First-principles data

Task: estimate the HSE06 at r2SCAN's lattice result for an Al(i) center in 2H-AlN (charge -1, C1 symmetry, atom: the defect's Al, with 2 N and 5 Al as neighbours) (remark: the structure may be metastable in r2SCAN; the structure changed as it relaxed).
Answer: Einstein wavenumber ν̃_E in the stiffest direction with the remaining atoms held fixed 582 cm-1

Task: estimate the PBEsol at r2SCAN's lattice result for the Ag(Cd)–Cl(Te) complex in zinc-blende CdTe (charge 0, C3v symmetry, atom: the defect's Cl, with 3 Cd as neighbours).
Answer: ωE (stiffest axis, all other atoms clamped, 64-site cell, 1 k-point) 129 cm-1

Task: estimate the PBEsol at r2SCAN's lattice result for the Mg(C)–O(C) complex in diamond (C) (charge -2, Cs symmetry, atom: the defect's O, with 2 C and 1 Mg as neighbours).
Answer: Einstein wavenumber ν̃_E in the stiffest direction with the remaining atoms held fixed 957 cm-1

Task: estimate the r²SCAN result for Ti on Hf's site next to interstitial H in HfO2 in Pca21 (charge 0, C1 symmetry, atom: the defect's H, with 1 O, 1 Ti and 1 Hf as neighbours).
Answer: Einstein wavenumber ν̃_E in the stiffest direction with the remaining atoms held fixed 3520 cm-1, ν̃_E (intermediate-stiffness axis, all other atoms fixed) 871 cm-1 and Einstein wavenumber along the softest principal axis (all other atoms fixed) 746 cm-1